Simulation summary

Bi$_{3}$Zr$_{4}$ (space group #220) was studied in HSE12s, where its density of states within about 0.4 eV of the Fermi level equals 0.655 states/eV per atom. A neutral Rh-site vacancy in Ag$_{7}$Rh (space group #225) (simulation box of 32 atoms) was studied in HSE, where its density of states within about 0.4 eV of the Fermi level equals 0.300 states/eV per atom. Within TM, Pd4S (space group P-421c) is found to have a density of states within about 0.4 eV of the Fermi level of 0.601 states/eV per atom. CuSr$_{2}$ (space group #62) was studied in HISS, where its density of states within about 0.4 eV of the Fermi level equals 0.656 states/eV per atom. Within vdW-DF3-opt2, a neutral W-site vacancy (10-fold site) in NbS$_{3}$Te$_{3}$W$_{2}$ (space group #8) (simulation box of 27 atoms) is found to have a density of states within about 0.4 eV of the Fermi level of 0.460 states/eV per atom. Zr on the Pd site in kotulskite (PdTe) (space group #194) (sublattice concentration 1/16) was studied in optB88-vdW, where its density of states within about 0.4 eV of the Fermi level equals 0.568 states/eV per atom. Within HSE, a neutral Au antisite on the Sn site (next to 2 Sn) in AuSn$_{3}$Sr$_{3}$ (space group #2) (simulation box of 28 atoms) is found to have a density of states within about 0.4 eV of the Fermi level of 0.336 states/eV per atom. MoN$_{4}$TaW$_{2}$ (space group #187) was studied in r²SCAN, where its density of states within about 0.4 eV of the Fermi level equals 0.300 states/eV per atom. Within DFT-LDA, Ti3WSi4 (space group Pmmm) is found to have a density of states within about 0.4 eV of the Fermi level of 0.610 states/eV per atom. Na on the Hg site in Cu$_{2}$HgS$_{2}$SnTe$_{2}$ (space group #42) (sublattice concentration 1/4) was studied in r²SCAN, where its density of states within about 0.4 eV of the Fermi level equals 0.318 states/eV per atom. Within HSE, Sn2GeSi (space group P63mc) is found to have a density of states within about 0.4 eV of the Fermi level of 0.129 states/eV per atom. BaEu$_{2}$NiO$_{5}$ (space group #71) was studied in GGA-PBEsol, where its density of states within about 0.4 eV of the Fermi level equals 1.573 states/eV per atom, its spin polarisation near the Fermi level equals 91.13 % and its largest spin moment on one atom equals 6.216 μB. Within r2SCAN+rVV10, Al$_{4}$NiPt$_{3}$ (space group #123) is found to have a density of states within about 0.4 eV of the Fermi level of 0.359 states/eV per atom. Within HSE, Al$_{4}$FeOs (space group #26) is found to have a density of states within about 0.4 eV of the Fermi level of 0.214 states/eV per atom, a spin polarisation near the Fermi level of 22.30 % and a largest spin moment on one atom of 2.505 μB. Bi on the Sn site (site 1 of 2) in CaRu$_{4}$Sn$_{6}$ (space group #121) (sublattice concentration 1/18) was studied in GGA-PBEsol, where its density of states within about 0.4 eV of the Fermi level equals 0.621 states/eV per atom. La8P4S3 (space group C2/m) was studied in HSE, where its density of states within about 0.4 eV of the Fermi level equals 0.406 states/eV per atom. AgAlCuMn (space group #216) was studied in GGA-PBEsol (remark: doubtful), where its density of states within about 0.4 eV of the Fermi level equals 0.353 states/eV per atom and its spin polarisation near the Fermi level equals -22.04 %. Ir$_{3}$RhV$_{6}$ (space group #38) was studied in r²SCAN, where its density of states within about 0.4 eV of the Fermi level equals 0.913 states/eV per atom and its energy of mixing from V3Rh2 and V3Ir2 in the I4/mmm structure equals -3.937 meV/atom. Within HSE, a neutral U-site vacancy in C$_{2}$UV (space group #62) (simulation box of 32 atoms) (remark: doubtful: the average over energy may be far from the value at the Fermi level itself, and can even change the other way) is found to have a density of states within about 0.4 eV of the Fermi level of 0.491 states/eV per atom. Within WC, As on the N site in CHf$_{4}$N$_{4}$Ti (space group #87) (sublattice concentration 1/16) is found to have a density of states within about 0.4 eV of the Fermi level of 0.321 states/eV per atom. Within WC, Al$_{6}$CoCu (space group #47) is found to have a density of states within about 0.4 eV of the Fermi level of 0.453 states/eV per atom. Within r2SCAN+SOC, U2MoWN8 (space group I4/mmm) is found to have a density of states within about 0.4 eV of the Fermi level of 0.456 states/eV per atom. Pt$_{2}$Sn$_{2}$Zn$_{3}$ (space group #194) was studied in HSE, where its density of states within about 0.4 eV of the Fermi level equals 0.232 states/eV per atom. A neutral Cu antisite on the In site in Cu$_{3}$InO$_{2}$ (space group #49) (simulation box of 24 atoms) was studied in r²SCAN, where its density of states within about 0.4 eV of the Fermi level equals 0.162 states/eV per atom. Within GGA-PBEsol, a neutral Pt-site vacancy (site 3 of 5) in MnPt$_{12}$Ti$_{3}$ (space group #123) (simulation box of 32 atoms) is found to have a density of states within about 0.4 eV of the Fermi level of 0.506 states/eV per atom, a spin polarisation near the Fermi level of 14.95 %, a net spin moment of the cell of 9.417 μB and a largest spin moment on one atom of 3.994 μB. B2 NiMn (space group Pm-3m) was studied in r²SCAN, where its density of states within about 0.4 eV of the Fermi level equals 0.492 states/eV per atom, its spin polarisation near the Fermi level equals -37.11 % and its largest spin moment on one atom equals 3.855 μB. Within r²SCAN, a neutral Sr interstitial in Ag$_{9}$SrZn$_{3}$ (space group #2) (simulation box of 26 atoms) is found to have a density of states within about 0.4 eV of the Fermi level of 0.313 states/eV per atom. Within AM05, Ag4Au4Al (space group Cm) is found to have a density of states within about 0.4 eV of the Fermi level of 0.297 states/eV per atom. Within GGA-PBEsol, C$_{2}$FSc$_{4}$ (space group #166) is found to have a density of states within about 0.4 eV of the Fermi level of 0.589 states/eV per atom. Al$_{4}$Ir$_{3}$Ru$_{3}$Ti$_{2}$ (space group #44) was studied in HSEsol, where its density of states within about 0.4 eV of the Fermi level equals 0.177 states/eV per atom. Within HSE, Pd$_{2}$Sc$_{3}$Zn$_{7}$ (space group #12) is found to have a density of states within about 0.4 eV of the Fermi level of 0.528 states/eV per atom. A neutral Ga-site vacancy in GaNScY$_{2}$ (space group #123) (simulation box of 30 atoms) was studied in r2SCAN+D3(BJ), where its density of states within about 0.4 eV of the Fermi level equals 0.638 states/eV per atom.